Q: What does PBEsol give for Hf3ZrO2Te2 [P3m1]?
A: The bulk modulus is 133 GPa.